Simulation summary

At the CCSD(T)//ωB97X-D3(BJ) level, the gas-phase dissociative ionization e⁻ + SnH2(PMe3) → SnH(PMe3)⁺ + H + 2 e⁻ (remark: not checked against measurements) shows a thermochemical threshold at 0 K of 8.60 eV.
According to HSE06 on r2SCAN geometries, an O atom (bonded to 3 In and 1 Zn at 1.91 to 2.29 Å) in amorphous InGaZnO4 (defect-free, quenched sample 6) (remark: such values missed their lab check; a learned potential made the glass) has a ¹⁷O quadrupole coupling C_Q (eQV_zz/h) of -2.00 MHz.
At the r2SCAN on r2SCAN+rVV10 geometries level, a Br atom (bonded to Ti, and to Ru of the surface; one of 4 alike) of intact adsorbed TiBr4 on RuAl(110) (clean surface) (surface concentration Γ = 1.00 nm⁻²) (remark: partly dissociated, with a bond stretched by over 18%; at best metastable, as a reacted form is lower) shows an initial-state Bader charge of Br (no core hole) of -0.53 e, a final-state partial charge on Br from Bader analysis, including the charge of the core hole of 0.00 e, a Bader electrons gained by the adsorbate upon core-hole creation (overestimates the charge transfer) of 0.62 and a peak-to-peak variation of the initial-state bromine 3d5/2 shift among like atoms of 0.30 eV.
According to RPBE ΔSCF on r2SCAN+rVV10 geometries, a Cl atom (in Cl5W; bonded to W; Cl-W 2.32 Å) of reacted WCl6 (split into Cl5W (on Ir and O) and Cl (on Ir)) on Ir(111), with a quarter layer of O in fcc hollows (2×2) (coverage 0.98 per nm²) (remark: its lab check passed, but had no case like this; other products may be lower) has a Cl 2p3/2 binding energy (referenced to the Fermi level, calibrated to one measured line) of 197.79 eV.
According to HSE06 on r2SCAN geometries, ZnO (P63mc) with Ti on 2.78% of the Zn sites (1.2×10²¹ cm⁻³) (periodic array of neutral dopants, at the undoped r2SCAN lattice, no spin-orbit coupling) (remark: not checked against measurements) has a calculated host Eg without dopants of 2.514 eV.
According to RPBE//rev-vdW-DF2, SiH3 adsorbed on Ni/Si-terminated NiSi(111) (remark: the same calculation in rev-vdW-DF2 missed its lab check) has an E_form using SiH4 gas and H2 gas as references of -0.53 eV.
At the r2SCAN+rVV10 level, V_O near an interface of HfO2/SiO2/Si(001) (4.5 Å into the amorphous HfO2 from interface 2, the first interface of SiO2 with HfO2, total charge 0, reaction: the O vacancy + H2 → 2 H on its cations) (remark: one path at one site in one model; not checked against measurements) shows an ETS − EIS of 0.27 eV, a barrier height for the reverse reaction of 1.92 eV and an energy of reaction (final minus initial state) of -1.65 eV.
At the ωB97M-V/SMD//B3LYP-D4 level, the aqueous-phase reaction of HF with SiH3–OSiH3 (hydrogen silsesquioxane cluster model) that breaks the Si–O bond (3 additional explicit water molecules, 1 M etchant, associative mechanism) (remark: this method missed its lab check; no saddle was found, so a constrained structure stands in for it) shows an electronic energy of the silicon–oxygen bond cleavage transition state (TS3) referenced to the infinitely separated reactants of -15.5 kJ mol⁻¹.
According to transition-state theory on rev-vdW-DF2//r2SCAN+rVV10, the reaction Hf(MeCp)2Me(OMe) → C14H19HfO* + H* (by C-H scission; Hf(MeCp)2Me(OMe) = methoxo(methyl)bis(methylcyclopentadienyl)hafnium) at a full inhibitor layer of pyridine (bound by pyridine → pyridine*; 2.5 per nm²) on clean Ru(0001) surface (10 Pa gas pressure, 1.57 nm² cell) (remark: not checked against measurements; the inhibitors move aside, over an unknown barrier; with estimated vibrations) has an activation energy for reaction out of the adsorbed state from the Arrhenius equation at 250 °C of 1.12 eV, a log10 of the forward rate constant from the adsorbed state (s⁻¹) at 250 °C of -0.3, a log10(k_−1/s⁻¹) for the reverse step at 250 °C of 2.5 and a log10 of the reaction probability at 250 °C of -12.9.
According to r2SCAN+rVV10, epitaxial Re strained to the in-plane lattice of Cu(110) (3-ML overlayer) has a WF of 4.94 eV, a d_min(first layer–Cu_sub) of 2.64 Å, a Bader charge per atom in the first layer of 0.04 e, an absolute Hirshfeld spin moment per atom of the top layer of 0.00 μB and a d-band center of the top layer relative to the Fermi level of -0.95 eV.
According to r2SCAN on PBEsol geometries, randomly placed Ge atoms on Si sites in NiSi2 [Fm-3m] (9% of Si sites, equivalent to 5.8 per 100 total lattice sites) has an approximate relative contribution of nickel to the PDOS at EF of 65 %, an approximate relative contribution of silicon to the PDOS at EF of 30 % and an approximate relative contribution of germanium to the PDOS at EF of 5 %.
At the DFT-PBEsol level, perovskite BaTiO3 ((001) film clamped to the lattice of SrVO3, space group P4mm, pseudocubic axes a ≤ b) (remark: not checked against measurements) shows an a-axis lattice constant of 3.811 Å, a lattice parameter b of 3.811 Å, a c lattice parameter of 4.365 Å, a formula unit volume Vfu of 63.39 Å³ and a ⟨B–X–B⟩ angle (B = octahedral cation, X = bridging anion) of 168.5 degrees.
According to r2SCAN-D4//ωB97X-D3(BJ), dissociative electron ionisation of an isolated WO2S molecule giving neutral WO2, S⁺ and 2 outgoing electrons (remark: not checked against measurements) has a thermochemical threshold at 0 K of 15.01 eV.
According to transition-state theory with Eckart tunneling on CCSD(T)//ωB97X-D3(BJ), the gas-phase formation of HfClI3 and SiH2ClI from HfI4 and SiH2Cl2 via ligand exchange (remark: not checked against measurements; its basis overbinds saddles with such heavy atoms, so the barrier is probably too low) has a log10 of the high-pressure-limit rate constant (cm³ molecule⁻¹ s⁻¹) at 100 °C of -26.5, a log10 of the high-pressure-limit rate constant (cm³ molecule⁻¹ s⁻¹) at 200 °C of -23.9, a log10 of the high-pressure-limit rate constant (cm³ molecule⁻¹ s⁻¹) at 300 °C of -22.3 and a log10 of the high-pressure-limit rate constant (cm³ molecule⁻¹ s⁻¹) at 400 °C of -21.1.
According to r2SCAN (VASP), Sb on As's site at the intrinsic stacking fault on (111) in InAs [F-43m] (charge q = 0, vs. the same site in the bulk crystal) (remark: not checked against measurements) has a relative defect energy ΔE at a hexagonal (h) site 0.4 Å from the fault mid-plane towards the anion-polar face of -0.007 eV, an E_site at d = 3.1 Å from the fault center (cation-face side, hexagonal layer) of -0.004 eV, an E_site (cubic stacking, 4.0 Å from the fault midplane toward the anion face) of -0.002 eV and an E_site (cubic stacking, 11.1 Å from the fault midplane toward the anion face) of 0.000 eV.
According to r2SCAN ΔSCF on r2SCAN+rVV10 geometries, a C atom (in C5H7O2; bonded to O and 2 C; one of 2 alike) of reacted acetylacetone (enol) (split into C5H7O2 (on Al) and H (on O)) on bare α-Al2O3(0001) (coverage 0.73 per nm²) (remark: not checked against measurements; other products may be lower) has an initial-state part of the C 1s shift (relative to C bonded to O and 2 C in gaseous Hacac, 1.31, 1.38 and 1.49 Å from its heavy neighbours) of 0.82 eV.
At the DFT (LDA) level, the tetragonal P42/nmc phase of HfO2 with La (6.25% of cation sites) and Si (3.12% of cation sites), charge-balanced by vacancies on 1.56% of the O sublattice (cell and ions relaxed to zero stress, single Hf29La2SiO63 SQS cell) (remark: not checked against measurements; the tetragonal cell is distorted, and is tetragonal only on average) shows a calculated band gap (counting any defect levels) of 4.26 eV.
According to B2GP-PLYP-D3(BJ)//ωB97X-D3(BJ), the gas-phase dipolar dissociation e⁻ + RuF2(CO)2 → RuF2(CO)⁻ + CO⁺ + e⁻ (remark: not checked against measurements; a ground state's spin is unsure) has a thermochemical threshold at 0 K of 12.50 eV.
At the DFT-r2SCAN level, a Si-for-Hf substitution adjacent to Cu in an interstitial position in m-HfO2 (charge -1, C1 symmetry, local vibrational mode: the 2nd highest of 2, mainly a stretch of O-Si) (remark: may lie within the host's longitudinal optical band) shows a fractional contribution to the mode's kinetic energy from the larger contributor of 2 oxygen atoms 1.68 Å from the defect's silicon of 0.55, a KE(defect Si)/KE(mode) of 0.18, a fraction of the mode's kinetic energy on a nearby O atom of 0.09 and a fraction of the mode's kinetic energy on an O atom 1.68 Å from the defect's Si (smaller fraction of 2 such atoms) of 0.03.
At the scalar-relativistic MP2 level, an isolated system of two neutral magnesium atoms (lowest state found, referenced to the free atoms) (remark: not checked against measurements) shows a potential energy of interaction with the atoms 0.1 Å apart of 10772.8 eV, a potential energy of interaction with the atoms 0.125 Å apart of 7568.5 eV, a potential energy of interaction with the atoms 0.15 Å apart of 5598.5 eV, a potential energy of interaction with the atoms 0.2 Å apart of 3348.6 eV, a potential energy of interaction with the atoms 0.25 Å apart of 2127.2 eV and a potential energy of interaction with the atoms 0.3 Å apart of 1409.5 eV.
At the harmonic transition-state theory on rev-vdW-DF2 level, SiCl3OH* dissociation to SiCl3* + OH* on Mo5Si3(110)-Si (remark: this method missed its lab check on barriers; the saddle is mainly another motion than the bond's breaking) shows a log10 k_fwd (s⁻¹) at 200 °C of 4.4, a log10 k_fwd (s⁻¹) at 300 °C of 5.7, a log10 k_fwd (s⁻¹) at 400 °C of 6.6, a log10 of the reverse rate constant in s⁻¹ at 300 °C, per site at unit coverages of -0.1 and a log10 of the reaction probability per incident gas molecule at 300 °C of -7.2.
At the r2SCAN+rVV10 level, perovskite SrTiO3 with 1 Ge for Ti in 8 formula units (stress-free, space group R-3) (remark: not checked against measurements; its symmetry isn't settled) shows a largest oxygen shift from the ideal position of 0.11 Å.
At the r2SCAN+rVV10 level, (Sc, Ta) co-doped anatase TiO2 (1 Sc_Ti + 1 Ta_Ti in 16 f.u.) (lowest-energy configuration found, zero stress, space group Pmm2, ideal anatase axes a ≤ b) (remark: not checked against measurements) shows an a-axis lattice constant of 3.791 Å, a lattice parameter b of 3.797 Å, a c lattice parameter of 9.615 Å and a formula unit volume Vfu of 34.60 Å³.
At the DFT-r2SCAN level, an In atom (bonded to 6 O; 3.60 Å from the defect) at interstitial H (charge -1; as a hydroxyl; nearest metals In at 2.5 Å, In at 2.7 Å, In at 2.7 Å, In at 2.7 Å and In at 2.8 Å) in amorphous indium gallium oxide with an atomic In:Ga ratio of 3:1 (remark: such values missed their lab check, which had only other elements; a learned potential made the glass; it may ionize in a larger cell; metals trap two of the electrons, and in HSE06 such forms are almost never as stable as charge +1) shows a quadrupole coupling constant C_Q of ¹¹⁵In of -182 MHz and an asymmetry ηQ of the quadrupole coupling tensor of 0.87.